Simulation summary

[LDA] Sr2Zn7In (P-4m2), neutral Zn vacancy (site 1 of 5), 30-atom cell, from the pure elements (remark: doubtful: it includes the strain energy of another functional's geometry): formation energy = 1.24 eV
[r²SCAN] monoclinic Ti2HgBr4 (No. 12), neutral mercury-on-titanium antisite defect, relative to the pure elements, supercell of 28 atoms (remark: doubtful: it includes the strain energy of another functional's geometry): formation energy = 3.63 eV
[PBEsol] tetragonal NbW2Mo5 (No. 139), neutral niobium-on-tungsten antisite defect, relative to the pure elements, supercell of 32 atoms: formation energy = -0.31 eV
[r²SCAN] rhombohedral Mg4YCu2 (No. 166), neutral carbon in an interstitial position, relative to the pure elements, supercell of 28 atoms: formation energy = 0.78 eV
[r²SCAN] trigonal AgCu8In3 (No. 156), neutral indium vacancy (next to 12 Cu and 4 In), relative to the pure elements, supercell of 36 atoms: formation energy = 1.09 eV
[r²SCAN+rVV10] monoclinic Bi5S7 (No. 12), neutral bismuth vacancy (site 1 of 3), Bi-rich limit, 36-atom supercell: formation energy = -1.07 eV
[r²SCAN] ZrTi2N3 (P-3m1), neutral N vacancy (site 2 of 4), 48-atom cell, from the pure elements: formation energy = 3.03 eV
[HSE06] trigonal GaAl3N3As (No. 156), neutral nitrogen vacancy (next to 1 Al and 3 Ga), relative to the pure elements, supercell of 32 atoms (remark: doubtful: it includes the strain energy of another functional's geometry): formation energy = 3.75 eV
[HSE06] Pd5Te (Cmmm), neutral O interstitial, 36-atom cell, Pd-rich (remark: doubtful: it includes the strain energy of another functional's geometry): formation energy = 1.07 eV
[HSE06] Cd4HgZnS6 (P3m1), neutral S vacancy (site 2 of 6), 36-atom cell, from the pure elements (remark: doubtful: it includes the strain energy of another functional's geometry): formation energy = 3.21 eV
[HSE06] monoclinic Na2ScCrO4 (No. 10), neutral oxygen vacancy (6-fold site), relative to the pure elements, supercell of 32 atoms: formation energy = 6.08 eV
[r²SCAN+rVV10] Sn3PtS4Se4 (P1), neutral S vacancy (site 2 of 4), 24-atom cell, from the pure elements (remark: doubtful: it includes the strain energy of another functional's geometry): formation energy = 2.24 eV
[vdW-DF2] orthorhombic TaNb5As3P3 (No. 44), neutral phosphorus-on-arsenic antisite defect (site 3 of 3), relative to the pure elements, supercell of 48 atoms (remark: doubtful: it includes the strain energy of another functional's geometry): formation energy = -1.06 eV
[PBEsol] trigonal Sr3Al2SnO9 (No. 164), neutral native oxygen interstitial, relative to the pure elements, supercell of 45 atoms: formation energy = 1.75 eV
[r²SCAN] trigonal Ba3Rh2BiO9 (No. 164), neutral rhodium vacancy, relative to the pure elements, supercell of 30 atoms (remark: doubtful): formation energy = 3.78 eV
[PBEsol] tetragonal MgScIrPt (No. 99), neutral iridium vacancy, relative to the pure elements, supercell of 32 atoms: formation energy = 1.53 eV